Simulation summary

Formula & Case & Theory & Remark & ΔE$_{r}$ (each adsorbed species calculated separately) [eV] \\
\hline
CH$_{3}$CH$_{2}$OH* → CH$_{2}$CH$_{2}$OH* + H* on EtCp-precovered Ir(111) (1.9 EtCp/nm²) & 1.61 nm² cell & r2SCAN+rVV10//rev-vdW-DF2 & not checked against measurements & -0.16 \\